| crystal | symmetry | case | method | remark | result |
|---|---|---|---|---|---|
| sapphire (aluminum(III) oxide) | - | complex of a N-for-O substitution and a Cu interstitial, defect charge +1, C1 point symmetry | r²SCAN | - | mean distance from N to 2 Al neighbours (for the defect's N, 80-site cell, one k-point) 1.903 Å; net spin moment 1 μB |
| h-boron nitride | No. 194 | complex of a C-for-N substitution and a Mg-for-B substitution, at the measured lattice, charge +1, spin 1/2, about Cs symmetry, nucleus: B with 3 N at 1.44 Å, 1.44 Å from the atom with the most spin, mean of 2 alike | PBEsol on HSE06 geometries | - | isotropic ¹¹B hyperfine coupling a -5.26 MHz; axial ¹¹B hyperfine coupling b (A∥ = a + 2b) 3.72 MHz; quadrupole coupling eQVzz/h of ¹¹B 3.44 MHz; net spin on the atom (in its Voronoi cell) 0.010 electrons |
| F-43m InSb containing 4.5×10²⁰ cm⁻³ of C_In defects (3.12% of In sites) | - | ordered doping with neutral centers, lattice parameters constrained to undoped r2SCAN+rVV10 values, excluding spin-orbit coupling | LAK on r2SCAN geometries | not checked against measurements; its carriers are neither clearly free nor bound | magnetic moment per dopant 0.18 μB; magnetic moment on C 0.01 μB; magnetic moment on C's neighbors 0.06 μB |
| amorphous In-Zn-O with In:Zn = 2:1 | - | In atom (bonded to 6 O at 2.05 to 2.52 Å), non-defective cell, melt-quench realization 5 | r2SCAN with semicore states | such values missed their lab check, which had only other elements; a learned potential made the glass | quadrupole coupling C_Q of ¹¹⁵In -206 MHz |
| a-In–Ga–Zn–O with cation ratio In:Ga:Zn = 2:1:1 | - | O atom (bonded to 3 In and 1 Zn at 2.05 to 2.19 Å), non-defective cell, melt-quench realization 8 | LAK on r2SCAN geometries | such values missed their lab check; a learned potential made the glass | quadrupole coupling C_Q of ¹⁷O 2.63 MHz |
| amorphous In-Ga-Zn oxide (In:Ga:Zn = 3:1:1) | - | O atom (bonded to 2 In and 2 Ga; 3.02 Å from the defect) at an O vacancy holding one H (charge -1; as H on metal; the missing O was bonded to 2 In and 1 Ga; nearest metals In at 2.0 Å, Ga at 2.2 Å, In at 2.3 Å, In at 3.4 Å and Ga at 3.6 Å) | HSE06 on r2SCAN geometries | such values missed their lab check; a learned potential made the glass; metals trap two of the electrons, and in HSE06 such forms are almost never as stable as charge +1 | quadrupole coupling C_Q of ¹⁷O 4.54 MHz |
| B diffusion along the Cu(111)/β-Si3N4(0001) coincidence interface | - | periodic interface cell with 9:1 surface cells, 0° between the lattices, Si3N4 strain -0.3% × -0.3% | r²SCAN | this method missed its lab check; an idealized interface; a path might leave an antisite behind | migration barrier of the interstitial B (along [-101]) 1.17 eV; migration barrier of the interstitial B (along [1-21]) 1.17 eV |
| added sulfur atom in amorphous W2N | - | mean of cells, lowest-energy site at occupancy 0.5, equilibrated with ideal spin-triplet S2 gas | PBEsol on rescaled r2SCAN geometries | not checked against measurements; a site's energy may be too low, if the glass itself settled; a cell of the glass isn't fully settled; a most stable site has a host atom moved to another place, and a lower one may have been missed; the glass itself settled at a site, which makes this unsure; a learned potential made the glass | log10 of the gas pressure in bar (25 °C) -60.1; log10 of the gas pressure in bar (100 °C) -45.9; log10 of the gas pressure in bar (400 °C) -20.9 |
| polar orthorhombic (Pca21) HfO2 with S on 3.12% of the anion sites | - | stress-free Hf32O62S2 supercell, uniform polarization switching through the Pbcm phase, oxygen passing through the cation planes | r²SCAN | not checked against measurements | switching barrier 128.5 meV per formula unit; energy of the reversed state relative to the start, with the dopants left in place 0.1 meV per formula unit; spontaneous polarization (half the charge switched along c) 62.6 μC/cm² |
| hydroxylated MgO(111), with 13.1 bridging OH per nm² | - | band of the O-H stretch of OH bonded to three Mg (2 modes per cell) at the reacting site after the step O-H* + Hf(NMe2)4 → O-Hf(NMe2)3* + HNMe2, 0.9 nm² cell | PBEsol | not checked against measurements; the product may have lower forms | infrared intensity (per cell, field normal to the surface) 8.4 km/mol |
| a-HfAl2O5 | - | reaction Al-O + H2 → Al-H + H-O of one molecule with one Al-O bond, one bond chosen for a low-lying TS, d(Al–O) = 1.8 Å, ∠Al–O–Al = 120° and 131° from this bond, 4 O on the attacked Al, 3 Al on the leaving O | PBE0-D3(BJ) on r2SCAN+rVV10 geometries | not checked against measurements; a learned potential made the glass; other bonds change too; the search is unsure in glasses with a metal; includes a lasting rearrangement of the glass | energy of the molecule beside the bond before it reacts (relative to the free gas and the empty glass) 0.43 eV |
| CH3 adsorbed on Rh(111) precovered with 2.5 Me-amd per nm² | - | 1.57 nm² cell, Me-amd: N,N'-dimethylacetamidinate | r2SCAN+rVV10//rev-vdW-DF2 | the same calculation in rev-vdW-DF2 missed its lab check on clean surfaces; the slab's lower magnetic state isn't used | adsorption energy (negative if bound) -2.07 eV |
| bare monoclinic ZrO2(-111) | - | surface Zr atom (bonded to 6 O, and to I of the adsorbate; 1.2 Å below the adsorbate-free surface's top heavy atom; one of 2 alike) beside intact adsorbed SiH2I2, coverage 0.75 per nm² | PBEsol ΔSCF on r2SCAN+rVV10 geometries | its lab check passed, but had no case like this; partly dissociated, with a bond stretched by over 18%; at best metastable, as a reacted form is lower; less sure for a transition metal in a compound | core-level Zr 3d5/2 binding-energy shift (relative to the substrate's own line) 0.06 eV |
| amorphous Ga-Zn-O with Ga:Zn = 1:1 | - | O atom (bonded to 2 Ga and 1 Zn; 2.55 Å from the defect) at interstitial H (charge +1; as a hydroxyl; nearest metals Zn at 2.3 Å, Zn at 2.4 Å, Zn at 2.4 Å, Zn at 2.6 Å and Ga at 3.6 Å) | r²SCAN | not checked against measurements; a learned potential made the glass; without the cell's charged background, about 0.2 eV higher per unit of positive charge; with the core hole its sign may differ | initial-state O 1s binding-energy shift (relative to its element's mean in the defect-free film) 0.15 eV; initial-state O 1s binding-energy shift (relative to the same atom without the defect) 0.08 eV |
| H3PO4 attack on a Hf(OH)3-OHf(OH)3 cluster representing HfO2 with Hf–O bond rupture in aqueous medium | - | 6 additional explicit water molecules, 1 M etchant, pathway in which the metal first binds the incoming group | B3LYP-D4/C-PCM | this method missed its lab check; a lower path may exist; rough, as its top isn't a saddle; the metal has fewer neighbors than in many solids, so may react far more easily than its film; the metal may hold too few waters; ωB97M-V's barriers on metals are below measured ones; forms with a further bridge, which can be much lower, were left out | Gibbs energy rise at 25 °C (between the two points that set ωB97M-V's barrier) 45.9 kJ/mol |
| threefold-coordinated Ga with a dangling bond, bonded to two Sb and one O, near the interface of Al2O3 on the Ga-terminated GaSb(001) surface | - | 0.2 Å into the GaSb from interface 1, the upper cation-terminated (001) face of GaSb against Al2O3, total charge 0, reaction: Ga• + H2O → Ga-OH + H | r²SCAN | one path at one site in one model; more than one step, with one saddle converged; the released atom ends up bonded, not free; not checked against measurements | energy of the transition state relative to the neutral dangling bond alone and H2O in the gas 0.49 eV |
| intermediate in the aqueous cleavage of the Si-O bond of Si(OH)3-OGe(OH)3 (a cluster model of SiGe's oxide) by water (helped by NH3) | - | 3 further explicit waters, etchant at 1 mol/L, associative path; at this point: adduct | B3LYP-D4/C-PCM | - | Si-O distance (bond to the leaving group) 1.798 Å |
| α-cristobalite SiO2(101) with 4.9 single silanols per nm² | - | band of the O-H stretch of hydrogen-bonded OH bonded to Si (2 modes per cell) at the reacting site before the step B-O-H* + HfCl4 → B-O-HfCl3* + HCl (earlier: BCl3 binds at O-H and loses Cl as HCl, then H2O replaces the grafted group's Cl with OH, releasing HCl (twice)), 1.6 nm² cell | rev-vdW-DF2 | not checked against measurements | infrared intensity (per cell, field normal to the surface) 160 km/mol |
| bare Ru(0001) | - | band of the rock of CH3 bonded to three Ru (the higher in wavenumber of 2 such; one mode per cell) at the reacting site before the step Me* + H* → CH4 (earlier: CH4 dissociates at a bond to H), 1.0 nm² cell | r2SCAN+rVV10 | not checked against measurements | infrared intensity (per cell, field normal to the surface) 0.0 km/mol |
| amorphous In-Ga-O with In:Ga = 2:1 | - | In atom (bonded to 5 O and 1 H; to 6 O without the defect; 2.08 Å from the defect) at an O vacancy holding one H (charge +1; as H on metal; the missing O was bonded to 4 In; nearest metals In at 2.1 Å, In at 2.1 Å, In at 2.4 Å, In at 2.5 Å and Ga at 3.4 Å) | r²SCAN | such values missed their lab check, which had only other elements; a learned potential made the glass | quadrupole coupling C_Q of ¹¹⁵In -262 MHz; field-gradient asymmetry η 0.38 |
| a-In–Ga–Zn–O with cation ratio In:Ga:Zn = 1:4:1 | - | O atom (neighbours Ga at 1.86 Å (which has 4 O), In at 2.05 Å (5 O), In at 2.16 Å (5 O)), defect-free quenched configuration #7, spectral broadening 1 eV, measured ZnO peak used as the energy calibration standard | r2SCAN with a full core hole | such values missed their lab check; a learned potential made the glass | onset of the O K-edge absorption (where the cross-section reaches 0.25 Mb) 531.85 eV; centroid of the O K-edge absorption (over 528 to 548 eV) 538.53 eV; peak energy of the O K-edge absorption (1st of 4 peaks) 532.9 eV; peak energy of the O K-edge absorption (2nd of 4 peaks) 534.8 eV; peak energy of the O K-edge absorption (3rd of 4 peaks) 536.7 eV; peak energy of the O K-edge absorption (4th of 4 peaks) 546.9 eV |
| amorphous Ga-Zn oxide (Ga:Zn = 1:2) | - | O atom (neighbours Zn at 1.90 Å (which has 4 O), Zn at 1.96 Å (4 O), Zn at 1.96 Å (4 O); 5.65 Å from the defect) at an O vacancy holding one H (charge 0; as H on metal; the missing O was bonded to 2 Ga and 1 Zn; nearest metals Zn at 1.6 Å, Ga at 2.0 Å, Ga at 2.6 Å, Ga at 3.2 Å and Zn at 3.2 Å) | LAK on r2SCAN geometries | not checked against measurements; a learned potential made the glass; it may ionize in a larger cell; this form is never the stable one in HSE06 | isotropic ¹⁷O hyperfine coupling -50.2 MHz; principal ¹⁷O hyperfine value (smallest in size) -40.4 MHz; principal ¹⁷O hyperfine value (middle in size) -40.7 MHz; principal ¹⁷O hyperfine value (largest in size) -69.5 MHz |
| hydroxylated h-La2O3(0001) with 10.0 OH nm⁻² | - | C atom (in C7H12NOZr; bonded to H, 2 C and Zr; one of 5 alike) of the adsorbed product of the step O-Zr(C5H5)(NMe2)2* + H2O → O-Zr(C5H5)(NMe2)(OH)* + HNMe2 (earlier: ZrCp(NMe2)3 binds at O-H and loses NMe2 as HNMe2), adsorbed at an areal density of 0.83/nm² | r2SCAN+rVV10 | one of several forms of this termination; the surface is metastable, as it has a lower form; the product may have lower forms | bond length C-H 1.08 Å; bond length C-C 1.41 Å; bond length C-Zr 2.67 Å; height above the adsorbate-free surface's top heavy atom 3.8 Å |
| dimer-reconstructed Ge(100)-(2×1) surface with each dimer atom capped by one H | - | etch step (*Ge)2(*GeH)GeF + F(g) → (*Ge)(*GeH)GeF2 + *Ge• (F• breaking the Ge-Ge back bond), 1.28 nm^2 surface supercell | rev-vdW-DF2//r2SCAN+rVV10 | r2SCAN+rVV10 missed its lab check on barriers; a barrierless path may exist; a lower path may exist; its electronic state is in doubt; semilocal DFT tends to lower or remove radicals' barriers; the etchant has already bound at the start; the saddle may be that of another motion | activation barrier (from the start of the path) 0.03 eV; transition-state energy (relative to the separated reactants) -3.35 eV |
| amorphous In-Ga-Zn oxide (In:Ga:Zn = 3:2:1) | - | In atom (bonded to 5 O at 2.05 to 2.20 Å), defect-free, quenched sample 5 | LAK on r2SCAN geometries | such values missed their lab check, which had only other elements; a learned potential made the glass | quadrupole coupling C_Q of ¹¹⁵In 285 MHz |
| gas-phase dissociative electron attachment e⁻ + Y(NH2)(NEtMe)2 → Y(NH2)(NEtMe)⁻ + NEtMe | - | - | r2SCAN-D4//ωB97X-D3(BJ) | not checked against measurements | thermochemical threshold energy at 0 K 2.75 eV |
| bixbyite-structure In2O3(111) surface hydroxylated with 3.4 bridge-bonded OH per nm² | - | reaction O-H* + InCp → O-In* + CpH (first ligand exchange), periodic surface cell, 1.78 nm² | r2SCAN+rVV10 | a bond of the adsorbed molecule has already changed | zero-point correction to the adsorption energy before reaction 0.02 eV |
| HfZrO4 | Pc | N on O's site next to Ti on Hf's site, polar orthorhombic phase, Hf and Zr in alternate (001) planes, charge +3, at a 3-fold site of O, C1 symmetry | HSE06 at r2SCAN's lattice | - | mean distance from N to 2 O neighbours (for the defect's N) 1.421 Å |
| amorphous InGaZnO4 | - | O atom (bonded to 2 Ga and 1 Zn; 2.58 Å from the defect) at an O vacancy (charge +2; the missing O was bonded to 1 In, 1 Ga and 2 Zn; nearest metals Zn at 2.2 Å, Zn at 2.4 Å, Ga at 2.5 Å, In at 2.6 Å and Ga at 3.5 Å) | r²SCAN | not checked against measurements; a learned potential made the glass; without the cell's charged background, about 0.2 eV higher per unit of positive charge; with the core hole its sign may differ | initial-state O 1s binding-energy shift (relative to its element's mean in the defect-free film) 0.08 eV; initial-state O 1s binding-energy shift (relative to the same atom without the defect) 0.09 eV |
| amorphous Ga-Zn-O with Ga:Zn = 2:1 | - | Ga atom (neighbours O at 1.91, 1.92, 2.11 and 2.17 Å; H at 1.54 Å; nearest metal Ga at 2.83 Å; 1.54 Å from the defect) at an O vacancy with one H 2.6 Å away (charge -1; as H on metal; the missing O was bonded to 3 Ga; the metals nearest to the vacant site are Ga at 1.4 Å, Ga at 1.6 Å, Ga at 2.2 Å, Ga at 3.4 Å and Zn at 3.4 Å) | r2SCAN ΔSCF | not checked against measurements; a learned potential made the glass; metals trap two of the electrons; without the cell's charged background, about 0.2 eV higher per unit of positive charge | core-level Ga 2p binding-energy shift (relative to its element's mean in the defect-free film) 0.01 eV |
| amorphous HfO2 with 6.7 F atoms/nm² | - | N atom (bonded to N and O) of intact adsorbed N2O, adsorbed at an areal density of 0.84/nm² | PBEsol ΔSCF on r2SCAN+rVV10 geometries | not checked against measurements; one small patch, and a learned potential made the glass; the surface is metastable, as it has a lower form; less sure, as electrons probably drifted into a level that the hole pulls down | core-level N 1s binding-energy shift (relative to N bonded to N and O in gaseous N2O) -1.00 eV |
| wet-etch step in which aqueous OH⁻ breaks the Al-N bond of the AlN cluster model Al(OH)2(H2O)-NH2 | - | reactants plus 3 explicit H2O, etchant conc. 1 M, hydrolysis route | PBE0-D3(BJ)/SMD//B3LYP-D4 | this method missed its lab check; the metal has fewer neighbors than in many solids, so may react far more easily than its film; the metal may hold too few waters; ωB97M-V's barriers on metals are below measured ones | Gibbs energy barrier at 25 °C (largest rise from the reactants or any minimum reached first) 3.4 kJ/mol; log10 of the Eyring rate per bond in s⁻¹ (25 °C, 1 mol/L of etchant) 12.2 |